{"formula": "InAl2NAs2", "sg": "Cm", "xc": "HISS", "volume [Å³ per atom]": 19.0}